Co<sub>3</sub>B<sub>2</sub> [Imma, orthorhombic] was studied in DFT (PBEsol), where its density equals 7.535 g/cc, its average nearest-neighbour interatomic distance equals 1.944 Å, its lattice parameter along the a axis equals 2.534 Å, its b-axis lattice constant equals 5.339 Å, its c equals 12.93 Å and its average distance from the Co site to the atoms in its nearest-neighbour shell equals 1.997 Å.
Within DFT (r2SCAN), IrSn [P21/c] is found to have a density of 14.52 g/cc, an average nearest-neighbour interatomic distance of 2.677 Å, a lattice parameter along the a axis of 5.092 Å, a b-axis lattice constant of 5.041 Å, a c of 6.219 Å and an interaxial angle β in the conventional cell of 117.0 °.
Within r2SCAN+D3(BJ), InCuBi<sub>2</sub>O<sub>2</sub>S<sub>2</sub> [P-4m2, tetragonal] is found to have a density of 7.866 g/cc, an average nearest-neighbour interatomic distance of 2.545 Å, a lattice parameter along the a axis of 3.870 Å, a c of 9.758 Å and a ⟨d<sub>NN</sub>⟩ (In site, 4-fold coordination) of 2.737 Å.
Within hybrid DFT (HSE06), Sr<sub>3</sub>Sc<sub>4</sub>O<sub>9</sub> [R3, rhombohedral] is found to have a density of 4.430 g/cc, an average nearest-neighbour interatomic distance of 2.150 Å, a lattice parameter along the a axis of 5.674 Å, a c of 23.66 Å and a ⟨d<sub>NN</sub>⟩ (Sc site, 6-fold coordination) of 2.131 Å.
AlH<sub>2</sub>Br [C2/m, monoclinic] was studied in HSE06+D3, where its density equals 2.087 g/cc, its average nearest-neighbour interatomic distance equals 1.783 Å, its lattice parameter along the a axis equals 9.996 Å, its b-axis lattice constant equals 6.313 Å, its c equals 6.658 Å and its interaxial angle β in the conventional cell equals 124.4 °.
Within DFT (PBEsol), LiCa<sub>2</sub>AgP<sub>2</sub> [P-6m2, hexagonal] is found to have a density of 3.624 g/cc, an average nearest-neighbour interatomic distance of 2.668 Å, a lattice parameter along the a axis of 4.268 Å, a c of 7.461 Å and a ⟨d<sub>NN</sub>⟩ (Ca site, 12-fold coordination) of 3.091 Å.
Within DFT (r2SCAN), YPt<sub>7</sub> [Fm-3m, cubic] is found to have a density of 18.60 g/cc, an average nearest-neighbour interatomic distance of 2.842 Å, a lattice parameter along the a axis of 8.039 Å and a ⟨d<sub>NN</sub>⟩ (Y site, 12-fold coordination) of 2.842 Å.
YGaSn [P6/mmm] was studied in DFT (PBEsol), where its density equals 6.695 g/cc, its average nearest-neighbour interatomic distance equals 2.945 Å, its lattice parameter along the a axis equals 4.837 Å, its c equals 6.789 Å and its ⟨d<sub>NN</sub>⟩ (Y site, 14-fold coordination) equals 3.286 Å.